Simulation summary

Within PBEsol, a (100) slab of In$_2$PAs [No. 31] (4.2 Å film) is found to have a surface energy of 0.52 J/m². Within r²SCAN, a (110) slab of Pd$_4$AgO$_8$ [No. 12] (10.4 Å film) is found to have a surface energy of 1.05 J/m². Within MACE-MPA-0 (machine-learned potential), a (001) slab of CaRhSn$_2$ [No. 63] (11.2 Å film) is found to have a surface energy of 0.81 J/m². A (001) slab of WIr$_2$Al$_8$ [No. 71] (5.5 Å film) was studied in HSE06 (remark: doubtful: it includes the strain energy of another functional's geometry), where its surface energy equals 2.07 J/m². A (11-20) slab of La$_2$Cu$_2$GeSn [No. 187] (6.6 Å film) was studied in LDA (remark: doubtful: it includes the strain energy of another functional's geometry), where its surface energy equals 1.37 J/m². Within HSE06, a (10-11) slab of Sr$_4$In$_2$Ga [No. 166] (14.3 Å film) (remark: doubtful: it includes the strain energy of another functional's geometry) is found to have a surface energy of 0.63 J/m². Within LDA, a (010) slab of PtAg$_3$ [No. 12] (5.7 Å film) (remark: doubtful: it includes the strain energy of another functional's geometry) is found to have a surface energy of 1.75 J/m². Within PBEsol, a (100) slab of Sc$_2$Ti$_2$Ge$_2$N [No. 139] (8.0 Å film) is found to have a surface energy of 1.79 J/m². Within r²SCAN, a (010) slab of Pd$_2$Se$_3$ [No. 60] (9.8 Å film) is found to have a surface energy of 0.61 J/m². Within PET-MAD-S 1.6 (machine-learned potential), a (110) slab of Hf$_2$RuZn [No. 123] (11.4 Å film) is found to have a surface energy of 1.86 J/m². Within mBEEF, the (100) surface of CaRhSi [P4/nmm] (10.2 Å film) (remark: doubtful: it includes the strain energy of another functional's geometry) is found to have a surface energy of 1.19 J/m². Within LDA, a (110) slab of GeTe$_2$ [No. 122] (10.3 Å film) (remark: doubtful: it includes the strain energy of another functional's geometry) is found to have a surface energy of 0.44 J/m². A (100) slab of CaAg$_2$Ga$_2$ [No. 129] (4.3 Å film) was studied in WC (remark: doubtful: it includes the strain energy of another functional's geometry), where its surface energy equals 1.02 J/m². Within vdW-DF2, a (001) slab of Au$_5$Cu$_6$Zn [No. 71] (11.8 Å film) (remark: doubtful: it includes the strain energy of another functional's geometry) is found to have a surface energy of 0.60 J/m². A (10-10) slab of beta-NaN$_3$ (6.3 Å film) was studied in LDA (remark: doubtful: it includes the strain energy of another functional's geometry), where its surface energy equals 0.40 J/m². Within LDA, a (010) slab of Ti$_2$Ni [No. 63] (8.6 Å film) (remark: doubtful: it includes the strain energy of another functional's geometry) is found to have a surface energy of 2.49 J/m².